{"formula": "TaWGe₂Si₂", "sg": "Cmmm, No. 65", "xc": "HISS", "density of states within about 0.2 eV of the Fermi energy [states/eV per atom]": 0.184}
{"formula": "fcc V", "xc": "r2SCAN", "density of states within about 0.2 eV of the Fermi energy [states/eV per atom]": 1.515, "Fermi velocity averaged over the Fermi surface [10⁵ m/s]": 3.634, "structural energy difference ΔE relative to the bcc phase [meV/atom]": 237.4}
{"formula": "TiPdNiGa", "sg": "F4̄3m, No. 216", "xc": "PBEsol", "density of states within about 0.2 eV of the Fermi energy [states/eV per atom]": 0.830, "Fermi velocity averaged over the Fermi surface [10⁵ m/s]": 2.805, "VRH shear modulus G [GPa]": 30.37, "Young's modulus (Voigt–Reuss–Hill average) [GPa]": 86.25, "C11 [GPa]": 188.6, "C12 [GPa]": 175.8}
{"formula": "AgAl3", "sg": "P4/nmm", "xc": "WC", "remark": "doubtful: the k-mesh, or the interpolation on it, may be too coarse", "density of states within about 0.2 eV of the Fermi energy [states/eV per atom]": 0.312}
{"formula": "CaNiZn", "sg": "Imma, No. 74", "xc": "HSE06", "density of states within about 0.2 eV of the Fermi energy [states/eV per atom]": 0.480}
{"formula": "Y₂ZnSi", "sg": "Amm2, No. 38", "case": "using the Y₂ZnAl cell parameters", "xc": "HSE12", "density of states within about 0.2 eV of the Fermi energy [states/eV per atom]": 0.739, "Fermi velocity averaged over the Fermi surface [10⁵ m/s]": 3.307}
{"formula": "ordered Sn₀.₂₅Si₀.₂₅Ge₀.₅", "sg": "Fmm2, No. 42", "xc": "SOGGA", "density of states within about 0.2 eV of the Fermi energy [states/eV per atom]": 0.057}
{"formula": "Sc₂ZnAl₃", "sg": "R3̄m, No. 166", "case": "+1.5% (0001) biaxial strain, out-of-plane dimension fixed", "xc": "HSE06", "density of states within about 0.2 eV of the Fermi energy [states/eV per atom]": 0.562, "strain energy [meV/atom]": 5.579, "average of the two in-plane principal stresses (tension taken as positive) [GPa]": 3.213}
{"formula": "Ca2La2Rh", "sg": "P4/mmm", "xc": "r2SCAN+rVV10", "density of states within about 0.2 eV of the Fermi energy [states/eV per atom]": 0.877}
{"formula": "V₃Mo₂", "sg": "R3̄m, No. 166", "case": "-2.25% [0001] uniaxial strain, lateral dimensions fixed", "xc": "HSE06", "density of states within about 0.2 eV of the Fermi energy [states/eV per atom]": 0.578, "strain energy [meV/atom]": 6.987, "uniaxial stress σ (positive in tension) [GPa]": -7.161}
{"formula": "Ru₄NiPdAl₄", "sg": "Amm2, No. 38", "xc": "PBEsol", "density of states within about 0.2 eV of the Fermi energy [states/eV per atom]": 1.094}
{"formula": "NiAuSn", "sg": "I4/mmm, No. 139", "case": "uniaxially strained by -1.5% along [100]", "xc": "LDA (VWN)", "density of states within about 0.2 eV of the Fermi energy [states/eV per atom]": 0.660}
{"formula": "Ca₂Rh₂Mg", "sg": "Immm, No. 71", "xc": "r2SCAN+SOC", "density of states within about 0.2 eV of the Fermi energy [states/eV per atom]": 0.472}
{"formula": "CuGa₂Te₄", "sg": "P4̄2m, No. 111", "xc": "BLYP", "density of states within about 0.2 eV of the Fermi energy [states/eV per atom]": 0.506}
{"formula": "AuZn₅", "sg": "P6̄2m, No. 189", "case": "at a pressure of 5 GPa", "xc": "r2SCAN+SOC", "density of states within about 0.2 eV of the Fermi energy [states/eV per atom]": 0.152}
{"formula": "PdPt₃", "sg": "I4/mmm, No. 139", "xc": "PBEsol", "density of states within about 0.2 eV of the Fermi energy [states/eV per atom]": 1.815, "Fermi velocity averaged over the Fermi surface [10⁵ m/s]": 3.271, "Drude ħω_p (rms average over x, y and z) [eV]": 6.954, "ab-plane unscreened plasma frequency [eV]": 7.237, "Drude ħω_p (c-axis component) [eV]": 6.351, "ρ_0λ averaged over transport directions [10⁻¹⁶ Ω m²]": 4.413}
{"formula": "ordered Ta₀.₅Nb₀.₅As₀.₂₅Sb₀.₇₅", "sg": "Pmm2, No. 25", "xc": "AM05", "density of states within about 0.2 eV of the Fermi energy [states/eV per atom]": 0.239}
{"formula": "Y3Sc3RhSi2", "sg": "P-62m", "xc": "HSE12", "density of states within about 0.2 eV of the Fermi energy [states/eV per atom]": 0.667}
{"formula": "Mg₄RhPd", "sg": "P4/mmm, No. 123", "xc": "HSE06", "density of states within about 0.2 eV of the Fermi energy [states/eV per atom]": 0.282}
{"formula": "Ta₃Cu₂", "sg": "I4/mmm, No. 139", "xc": "PBEsol", "density of states within about 0.2 eV of the Fermi energy [states/eV per atom]": 0.568, "VRH shear modulus G [GPa]": 72.26, "Young's modulus (Voigt–Reuss–Hill average) [GPa]": 193.2, "C11 [GPa]": 256.8, "C12 [GPa]": 183.1, "C13 [GPa]": 149.2}
{"formula": "Pt₅InGe", "sg": "P4/mmm, No. 123", "xc": "PBEsol", "density of states within about 0.2 eV of the Fermi energy [states/eV per atom]": 0.464, "VRH shear modulus G [GPa]": 73.37, "Young's modulus (Voigt–Reuss–Hill average) [GPa]": 197.9, "C11 [GPa]": 292.8, "C12 [GPa]": 197.4, "C13 [GPa]": 173.3}
{"formula": "TaNiIr₂", "sg": "I4̄m2, No. 119", "xc": "HSE12s", "density of states within about 0.2 eV of the Fermi energy [states/eV per atom]": 0.711, "Fermi velocity averaged over the Fermi surface [10⁵ m/s]": 3.140}
{"formula": "WV₂C₃", "sg": "Amm2, No. 38", "xc": "HSE12s", "density of states within about 0.2 eV of the Fermi energy [states/eV per atom]": 0.214, "DOS spin polarization near E_F [%]": -15.11, "largest single-site spin moment (m_max) [μB]": 0.926}
{"formula": "InGaBi2", "sg": "P3m1", "xc": "r2SCAN", "density of states within about 0.2 eV of the Fermi energy [states/eV per atom]": 0.060}
{"formula": "Sr₂AgZn", "sg": "Fm3̄m, No. 225", "xc": "revTPSS", "density of states within about 0.2 eV of the Fermi energy [states/eV per atom]": 0.824, "Fermi velocity averaged over the Fermi surface [10⁵ m/s]": 5.171}
{"formula": "MgSc4C2S", "sg": "P-6m2", "xc": "r2SCAN", "density of states within about 0.2 eV of the Fermi energy [states/eV per atom]": 0.493}
{"formula": "Zr₄Mo", "sg": "C2/m, No. 12", "xc": "HSE06", "density of states within about 0.2 eV of the Fermi energy [states/eV per atom]": 0.769}
{"formula": "NbRh₇", "sg": "Fm3̄m, No. 225", "xc": "WC", "density of states within about 0.2 eV of the Fermi energy [states/eV per atom]": 1.007}
{"formula": "LaFe₂Si", "sg": "R3̄m, No. 166", "xc": "PBEsol", "density of states within about 0.2 eV of the Fermi energy [states/eV per atom]": 0.615, "Fermi velocity averaged over the Fermi surface [10⁵ m/s]": 3.179, "DOS spin polarization near E_F [%]": 3.80, "VRH shear modulus G [GPa]": 46.35, "Young's modulus (Voigt–Reuss–Hill average) [GPa]": 122.2, "C11 [GPa]": 250.0}
{"formula": "La₂AgGa₃", "sg": "P3m1, No. 156", "xc": "r2SCAN", "density of states within about 0.2 eV of the Fermi energy [states/eV per atom]": 0.260, "Drude ħω_p (rms average over x, y and z) [eV]": 1.518, "ab-plane unscreened plasma frequency [eV]": 1.643, "ρ_0λ averaged over transport directions [10⁻¹⁶ Ω m²]": 83.38, "product of resistivity and electron mean free path in the ab plane [10⁻¹⁶ Ω m²]": 72.76}
{"formula": "YAuNiGe₂", "sg": "I4̄m2, No. 119", "xc": "PBEsol", "density of states within about 0.2 eV of the Fermi energy [states/eV per atom]": 0.409, "VRH shear modulus G [GPa]": 39.58, "Young's modulus (Voigt–Reuss–Hill average) [GPa]": 107.1, "C11 [GPa]": 164.3, "C12 [GPa]": 78.77, "C13 [GPa]": 105.3}
{"formula": "ordered SrZnInAl₁.₅Ga₀.₅", "sg": "C2, No. 5", "case": "using the Sr₂Zn₂In₂Cd₃Ga cell parameters", "xc": "r2SCAN", "density of states within about 0.2 eV of the Fermi energy [states/eV per atom]": 0.316}